crystal, symmetry, case, functional, remark, result
"a-InGaZnO4 (low density, 4.75 g/cc)", -, "O atom (of a hydroxyl; neighbours Ga at 1.88 Å (which has 4 O), In at 2.14 Å (4 O); H at 0.967 Å; 0.97 Å from the defect) at two interstitial H from a split H2 (charge 0; as one H on metal and a hydroxyl; the metals nearest to either H are Zn at 1.9 Å, In at 1.9 Å, Ga at 2.4 Å, In at 2.5 Å and Zn at 3.2 Å)", LAK on r2SCAN geometries, such values missed their lab check; a learned potential made the glass, oxygen-17 quadrupolar coupling C_Q 7.36 MHz; electric-field-gradient (EFG) asymmetry η 0.84
protolytic equilibrium [WO2(C2H4NO2)(C2H5NO2)(OH)] ⇌ [WO3(C2H4NO2)(C2H5NO2)]⁻ + H⁺ in aqueous medium, -, "ligand, in any protonation state: glycinate", ωB97M-V/SMD//B3LYP-D4 with 12 explicit outer waters plus a DLPNO-CCSD(T) correction found without them, the same calculation in ωB97M-V/SMD missed its lab check; the method's mean absolute error on like measurements is 1.9 log units, acid ionization constant (pK_a) at 25 °C 1.3
gaseous PbF2, -, name: lead difluoride, binary-encounter-Bethe (BEB) theory on G0W0 levels//ωB97X-D3(BJ), "not checked against measurements; too low, as an outer core shell is left out", total ionisation cross section σ_ion for 12 eV electrons 0.0177 Å²; total ionisation cross section σ_ion for 15 eV electrons 0.510 Å²; total ionisation cross section σ_ion for 20 eV electrons 1.78 Å²; total ionisation cross section σ_ion for 30 eV electrons 3.69 Å²; total ionisation cross section σ_ion for 50 eV electrons 5.45 Å²; total ionisation cross section σ_ion for 70 eV electrons 6.05 Å²
C-type Y2O3, -, "(Si_Y + V_O) complex, charge +2, spin 1/2, on the Y site with 6 O at a mean 2.28 Å, about C1 symmetry, nucleus: O with 1 Si at 1.68 Å and 3 Y at 2.51 to 2.80 Å, 4.21 Å from the atom with the most spin", hybrid DFT (HSE06), -, principal component of A(¹⁷O) with the smallest absolute value -9.74 MHz; ¹⁷O HFC principal value Aii (second largest in magnitude) -9.81 MHz; ¹⁷O HFC principal value Aii (greatest in magnitude) -14.9 MHz; core spin-polarisation contribution to A_iso(¹⁷O) 1.03 MHz
amorphous Ga-Zn oxide (Ga:Zn = 1:5), -, "O atom (bonded to 1 Ga and 3 Zn at 1.93 to 2.16 Å), defect-free, quenched sample 6", r2SCAN with semicore states, "such values missed their lab check; a learned potential made the glass; the sign means little, as η is near 1", oxygen-17 quadrupolar coupling C_Q 3.99 MHz
hexagonal La2O3, No. 164, "(Si_La + V_La) complex, charge -1, spin 1/2, about C1 symmetry, nucleus: La with 7 O at 2.37 to 3.04 Å, 3.04 Å from the atom with the most spin", hybrid DFT (HSE06), this charge is never the stable one; the isotropic part lacks core polarization, isotropic part of the ¹³⁹La hyperfine tensor -0.61 MHz; anisotropic ¹³⁹La hyperfine coupling constant b (A∥ = a + 2b) 1.64 MHz
α-cristobalite SiO2(101) with 4.9 single silanols per nm², -, "band of the Si-O stretch of OH bonded to Hf and Si (one mode per cell) at the reacting site after the step O-H* + Hf(OEt)4 → O-Hf(OEt)3* + EtOH, 1.6 nm² cell", rev-vdW-DF2, such values missed their lab check in r2SCAN+rVV10; the product may have lower forms, harmonic vibrational frequency 853 cm^-1
Mo, No. 229, "bismuth as a solute on the (110) face, (5 4 -1) vicinal without reconstruction, 11.5 Å wide terraces separated by steps running along [1-11], Bi–Bi spacing 8.1 Å parallel to the steps, with respect to Bi replacing an outermost-layer Mo atom midway between steps", RPBE on rescaled PBEsol geometries, not checked against measurements, E_site (solute replacing Mo at the step edge) -0.56 eV; relative energy of the step-bound adatom configuration (additional Mo atom taken at the bulk energy per atom) -0.60 eV; site energy as a terrace adatom (extra Mo atom referenced to the bulk) -0.13 eV
dissociation of adsorbed CCHCH2O into adsorbed CCHCHO and H on Pt(111), -, -, rev-vdW-DF2, this method missed its lab check, barrier height from the adsorbed reactant to the transition state 0.46 eV
wurtzite ZnO, P63mc, "S on O's site next to S on O's site, in its lowest form at each charge", DFT (r2SCAN), the pair may not be bound; one charge would lose its carrier to a band; not checked against measurements, "(+2/0) thermodynamic transition level above the valence band edge -0.35 eV; dε(+2/0)/dP, referenced to the VBM -15 meV/GPa; ∂(E_CBM − ε(+2/0))/∂P 26 meV/GPa"
Zn diffusing along the Σ11 (113)[1-10] STGB of fcc Rh, -, -, DFT-PBEsol, the same calculation in r2SCAN missed its lab check, energy of substitutional Zn above the most favourable Zn configuration there 0.00 eV; energy of the Zn–vacancy pair on the Rh lattice sites above the Zn ground-state configuration there 1.60 eV
TaSi2, No. 180, "point defect Cl_i, lowest-energy site, Cl referenced to gas-phase Cl2", RPBE on rescaled r2SCAN geometries, not checked against measurements, solution energy E_sol excluding zero-point energy 6.68 eV; solution energy with zero-point vibrational energy (ZPVE) evaluated at the r2SCAN level 6.73 eV